Simulation summary

crystal, space group, case, theory, remark, "Mo-rich equilibrium activation enthalpy of diffusion via V_P, with its most stable site as the zero of energy [eV]", "equilibrium activation energy for diffusion by the P vacancy mechanism, relative to its most stable site (P-rich limit) [eV]"
MoP, P-6m2, "dissolved Ge, rich limits set by the pure elements or spontaneous vacancies, ignoring other compounds", DFT-r2SCAN, this method missed its lab check, 3.71, 5.13